Within HSE06 (relaxed in HSE06), chlorine substituting for oxygen in amorphous indium zinc oxide with In:Zn = 1:3 (oxygen position formerly bound to four zinc atoms at 1.92, 1.96, 1.99 and 2.02 Å, Fermi level at the bottom of the conduction band, relative to half a molecule each of Cl2 and O2) (remark: a learned potential made the glass; not checked against measurements; one site in one model; includes a lasting rearrangement of the glass) is found to have a formation energy in charge state +1 of 0.54 eV. Within transition-state theory on r2SCAN+rVV10 (no better than guessing on published processes), the initial uptake of bis(cyclopentadienyl)ruthenium after the inhibitor 3-hexyne (100 Pa; a layer with a one-molecule gap in each cell wherever it stays) on bare Ru(0001) surface relative to amorphous SiO2 with 4.1 OH nm⁻² (precursor pressure of 10 Pa) (remark: this method missed its lab check on sticking probabilities; first steps on ideal surfaces, not a film's selectivity; one patch of a glass that a learned potential made; the slab has a lower form; this approach missed its lab check on selectivity; uptake on Ru(0001) is rough) is found to have a log10 of the relative uptake rate on Ru(0001) versus SiO2 at 150 °C of 8.4, a log10 of the relative uptake rate on Ru(0001) versus SiO2 at 250 °C of 5.9 and a log10 of the relative uptake rate on Ru(0001) versus SiO2 at 350 °C of 4.2. RhSn2 in I4/mcm (r2SCAN structure) was studied in HSE06 + Boltzmann transport with a constant mean free path (remark: the same calculation in r2SCAN missed its lab check), where its ordinary low-field Hall coefficient RH for B ∥ a at 295 K (negative for electrons) equals 2.52 ×10⁻¹⁰ m³/C, its ordinary weak-field Hall coefficient at 295 K with the field along the c axis (negative for electron-like carriers) equals 0.965 ×10⁻¹⁰ m³/C and its orientation-averaged normal Hall coefficient at 295 K (low field, negative for n-type conduction) equals 2.00 ×10⁻¹⁰ m³/C. the reaction HF* + O* → OH* + F* on Al-terminated θ-CuAl2(001) was studied in harmonic transition-state theory on r2SCAN+rVV10//rev-vdW-DF2 (remark: the same calculation in rev-vdW-DF2 missed its lab check on barriers), where its log10 of the reverse reaction rate per site in s⁻¹ at unit coverages and 300 °C equals -1.8. Within ωB97M-V//ωB97X-D3(BJ), the reactant complex of the gas-phase insertion MoH2Cp2 + SiCl2 → MoH(SiHCl2)Cp2 (total electron spin 0) (remark: not checked against measurements) is found to have a 298 K enthalpy referenced to the isolated reactants of -63.8 kJ mol⁻¹. NH2 adsorbed on the bare (110) facet of Mo (associative (non-dissociative) adsorption at 0.89 nm⁻²) was studied in vdW-DF2 (remark: the same calculation in r2SCAN+rVV10 missed its lab check), where its adsorption energy, defined as E(adsorbate/surface) − E(surface) − E(free adsorbate) equals -3.34 eV. Within PBE0-D3(BJ)//ωB97X-D3(BJ), the reactant complex of the gas-phase reaction MoH2Cp2 + Si(O)(OSiH3)2 → MoH(OSiH(OSiH3)2)Cp2 (singlet; second reactant: a molecular model of a silanone, which is an Si=O; surface modeled: silica) (remark: not checked against measurements) is found to have a 298 K enthalpy referenced to the isolated reactants of -115.6 kJ mol⁻¹. Within DFT-r2SCAN, w-Zn0.67Mg0.33O with 2.08% Ge and 2.08% compensating vacancies on the cation sublattice (unstressed, one Zn30Mg16GeO48 SQS, +P to −P along the lowest unconstrained path located, 48 f.u. switched) (remark: not checked against measurements) is found to have a polarization switching barrier of 39.8 meV per formula unit. Within r2SCAN+rVV10, the etch step (*Si)SiF3 + H2O(g) → *SiH + SiF3(OH)(g) (H2O breaking the last Si-Si back bond; once the site has reacted with 2 F2) on F-terminated Si(100)-(2×1) (one F per dimer atom) (in-plane cell area of 1.18 nm²) (remark: may include the relief of strain in an etched pit) is found to have a change in perpendicular dipole moment per cell from the starting surface to the end of the step (positive towards the vacuum, any evolved gas removed) of 0.07 e Å. Within r2SCAN+rVV10, a free-standing (011) film of 8 cation layers cut from monoclinic (P21/c) Hf0.5Zr0.5O2 (Hf and Zr in alternate planes, bare) (remark: not checked against measurements) is found to have a surface stress along the 5.11 Å cell edge (tensile positive) of -1.54 N/m, a surface stress perpendicular to the 5.11 Å cell edge (tensile positive) of 2.04 N/m and an absolute value of the shear surface stress τxy with x parallel to the 5.11 Å lattice vector of 0.28 N/m. Within DFT-HSE06, a N antisite on the Si site in β-Si3N4 (charge -2, spin 1/2, about C1 symmetry, nucleus: N with 1 N at 1.43 Å and 2 Si at 1.73 to 1.78 Å, 1.43 Å from the atom with the most spin) is found to have an isotropic hyperfine parameter A_iso of ¹⁴N of -3.50 MHz, an axial part b of the ¹⁴N hyperfine interaction (A∥ = a_iso + 2b) of 3.75 MHz, a quadrupolar coupling constant CQ for nitrogen-14 of 4.17 MHz, a η_EFG of 0.89, a N↑ − N↓ in the atom's Voronoi cell of 0.065 electrons and an atomic s spin population ρs (PAW sphere) of -0.001 electrons. Within rev-vdW-DF2, Al(CH2CHCH2)(N(CH3)2) on the Al/Co termination of CoAl(110) (remark: this method missed its lab check) is found to have a formation energy referenced to solid Al and gas-phase CH4, NH3 and H2 of 2.24 eV. An atomic S adsorbate on the (111)-oriented surface of Ni in No. 225 (unreconstructed stepped (332) surface with 11.3 Å wide terraces separated by close-packed, {111}-microfaceted B steps, one S every 7.3 Å along the step direction) was studied in RPBE on rescaled PBEsol geometries (remark: not checked against measurements), where its terrace-to-step segregation energy (lowest-energy site on each, positive for enrichment at steps) equals 0.24 eV, its change in step formation energy per unit length when S moves from a terrace site to a step site equals -32 meV/Å, its log10 of the step-to-terrace site occupancy ratio (most stable site of each, dilute Boltzmann estimate at 25 °C) equals 4.0, its log10 of the step-to-terrace site occupancy ratio (most stable site of each, dilute Boltzmann estimate at 200 °C) equals 2.5 and its log10 of the step-to-terrace site occupancy ratio (most stable site of each, dilute Boltzmann estimate at 400 °C) equals 1.8. a pair of neutral K and W atoms in vacuum (lowest state found, impact parameter b = 0, vs. Ecm) was studied in scalar-relativistic MP2 (remark: not checked against measurements; lacks spin-orbit coupling, which matters here; less sure, as one determinant describes the pair poorly), where its distance of closest approach r0 at E = 1 eV equals 2.257 Å. O3 on hydroxylated α-cristobalite SiO2(101) with 4.9 Q3 silanols per nm² (associative (non-dissociative) adsorption at 0.61 nm⁻²) was studied in r2SCAN+rVV10 (remark: this method missed its lab check), where its adsorption energy, defined as E(adsorbate/surface) − E(surface) − E(free adsorbate) equals -0.34 eV. The reaction O-H* + MoOCl4 → O-MoCl4(OH)* on (0001) face of 4H-SiC with a single OH on every outermost silicon (at a gas pressure of 10 Pa, in a 0.98 nm² simulation cell) was studied in transition-state theory on HSE06-D3(BJ)//r2SCAN+rVV10 (remark: r2SCAN+rVV10 missed its lab check on sticking probabilities; a lower path may exist; an electron probably moves on adsorption; its electronic state is in doubt; on the hexagonally stacked one of this polytype's two terraces; with estimated vibrations), where its log10[k(250 °C)/s⁻¹] for the adsorbed precursor state reacting equals -0.9. Within rev-vdW-DF2//r2SCAN+rVV10, the reaction HF(g) → HF(surface, split or whole) on initially uncovered monoclinic-phase HfO2 (-111) facet following adsorption of 0.8 HF per square nanometre (cell area 1.31 nm²) (remark: not checked against measurements; a rebuilt layer, which a real surface needn't reach) is found to have an average reaction energy from zero to this coverage of -1.96 eV. dissociative electron ionisation of isolated B(OH2) (products: B, H2O⁺, 2 e⁻) was studied in B2GP-PLYP-D3(BJ)//ωB97X-D3(BJ) (remark: not checked against measurements; the neutral has a lower form), where its thermochemical threshold Eth(0 K) equals 12.65 eV. Within HSE06 on r2SCAN geometries, a Ga atom (bonded to 4 O; 2.75 Å from the defect) at an O vacancy (charge +2; the missing O was bonded to 1 In, 1 Ga and 1 Zn; nearest metals In at 2.3 Å, Zn at 2.4 Å, Ga at 2.7 Å, Zn at 2.9 Å and Zn at 3.5 Å) in a-InGaZnO4 at a low density of 4.75 g/cm³ (remark: such values missed their lab check; a learned potential made the glass; includes a lasting rearrangement of the glass) is found to have a ⁷¹Ga NMR quadrupolar coupling parameter C_Q of 22.5 MHz. The reaction FC6H4NH2 → C6H5FN* + H* (by N-H scission) on bare (110) face of tungsten (supercell area of 1.13 nm²) was studied in rev-vdW-DF2//r2SCAN+rVV10 (remark: not checked against measurements), where its ΔE, separated reactants → adsorbed products equals -3.23 eV. Within B2GP-PLYP-D3(BJ)//ωB97X-D3(BJ), the gas-phase ion-pair formation e⁻ + ZnCl2(PMe3) → ZnCl2⁻ + PMe3⁺ + e⁻ (remark: not checked against measurements) is found to have a thermochemical threshold Eth(0 K) of 7.70 eV. the elementary step RuH(PF2)2(PF3)2* + * → RuH(PF2)(PF3)2* + PF2* on Ru(0001) was studied in optB88-vdW//rev-vdW-DF2 (remark: this method puts whole depositions too far uphill; a bond is so stretched that an adsorbate may be little more than its pieces), where its ΔEr (each adsorbed species calculated separately) equals -0.10 eV. The Al_Si–O_Ni pair with O off-center in NiSi in No. 62 (MnP prototype, 96-site cell, pair distance d = 4.46 Å vs 3.75 Å between their ideal sites, no host neighbors in common, O 3-fold coordinated by Si) was studied in DFT-r2SCAN (remark: not checked against measurements; may include binding to the vacancy beside O), where its binding energy of the complex (positive if association is favoured) equals 0.073 eV. Within ωB97M-V//ωB97X-D3(BJ), the reaction TiCl(NH3)(g) + e⁻ → TiCl⁻(g) + NH3(g) (remark: not checked against measurements; a ground state's spin is unsure) is found to have a thermochemical threshold Eth(0 K) of -0.14 eV. initially bare diamond(100), with symmetric dimers (2×1), after adsorbing 2.0 H per nm² (1.01 nm² cell) was studied in r2SCAN+rVV10 (remark: from a provisional projection; r2SCAN+rVV10's magnetism here may be an artefact), where its mean H-C ICOHP for added hydrogen bonded to 1 C equals -8.34 eV and its ICOBI_avg (H–C) for added H with 1 H–C bonds equals 0.91. the elementary step CH2CCHCCH* → CH2CCHCC* + H* at the Al/Ni-terminated (110) surface of NiAl was studied in rev-vdW-DF2, where its breaking C-H bond distance at the TS equals 1.61 Å, its abs(ν_imag) at the TS, rigid slab equals 820 cm^-1, its total net Bader charge of the adsorbed species in the TS geometry equals -2.21 e and its E_ZPE(TS) − E_ZPE(IS) equals -0.13 eV. Within transition-state theory on ωB97M-V//r2SCAN+rVV10, the reaction MoO2Br2 → MoO2Br* + Br* on hydroxylated monoclinic ZrO2(-111), with 4.5 bridging OH per nm² (1.33 nm² cell, gas at 10 Pa) (remark: r2SCAN+rVV10 missed its lab check on sticking probabilities; an approximate top, which may be no true saddle; an unconfirmed saddle; includes a rearrangement of the surface; the adsorbed molecule has a nearly broken bond; with estimated vibrations) is found to have a log10[k(250 °C)/s⁻¹] for the adsorbed precursor state reacting of 11.6. Within ωB97M-V//ωB97X-D3(BJ), the gas-phase dissociation ZrCp(NMe2)⁻ → Zr(NMe2) + Cp⁻ (remark: not checked against measurements; a ground state's spin is unsure) is found to have a ΔE_diss(0 K) of 2.81 eV. Y2Rh3Ge in No. 166 (after r2SCAN structural relaxation) was studied in r2SCAN + Boltzmann transport with a constant relaxation time (remark: this method missed its lab check on Hall coefficients for a constant mean free path; so anisotropic that a polycrystal's value can lie far from the mean), where its ordinary low-field Hall coefficient RH for B ∥ a at 295 K (negative for electrons) equals -1.50 ×10⁻¹⁰ m³/C, its ordinary weak-field Hall coefficient at 295 K with the field along the c axis (negative for electron-like carriers) equals 3.08 ×10⁻¹⁰ m³/C and its orientation-averaged normal Hall coefficient at 295 K (low field, negative for n-type conduction) equals 0.027 ×10⁻¹⁰ m³/C. the gas-phase dissociation NEt3 → CH3CH2N(CH2CH2)CH2CH3 + H (parent molecule: triethylamine) was studied in ωB97M-V//ωB97X-D3(BJ) (remark: not checked against measurements), where its bond dissociation energy at 0 K equals 4.27 eV. substitutional Sn on the Ti site at the (101)-oriented head-to-tail 90° domain wall of tetragonal PbTiO3 (q = 0, defect at (x, y, z) = (0.5, 0.5, 0.5) in the nonpolar parent cell, 1 defect/89 Å² of DW) was studied in PBEsol on r2SCAN+rVV10 geometries (remark: not checked against measurements), where its Eb to the domain wall (positive if attractive) equals 0.130 eV and its absolute domain-to-domain energy difference of the defect equals 0.000 eV. Within r2SCAN-D4//ωB97X-D3(BJ), the reactant complex of the gas-phase insertion CuCl + SiF2 → Cu(SiClF2) (singlet) (remark: not checked against measurements) is found to have a 298 K enthalpy referenced to the isolated reactants of -188.7 kJ mol⁻¹.